First-principles data

Within DFT (r2SCAN), Ga2AlPAs2 (Imm2) is found to have a longitudinal sound velocity v_l (polycrystalline) of 5.738 km s⁻¹, a v_t (polycrystal) of 3.349 km s⁻¹ and a Debye temperature (elastic) of 395.0 K. MgRh5 (R32) (-2.4% biaxial strain in the (0001) plane) was studied in DFT (r2SCAN), where its electronic density of states near the Fermi level (within about 0.2 eV) equals 1.341 states/eV per atom, its E(ε) − E(0) equals 21.52 meV per atom and its average in-plane stress (tensile positive) equals -10.95 GPa. Ca2O5I (C2) was studied in hybrid DFT (HSE06), where its electronic density of states near the Fermi level (within about 0.2 eV) equals 0.303 states/eV per atom. Within r2SCAN+D3(BJ), NaLiBeS2 (Ima2) (remark: doubtful: it includes the strain energy of another functional's geometry) is found to have a ΔE_mix vs. Ibam Na2BeS2 and Ibam Li2BeS2 of 24.63 meV per atom.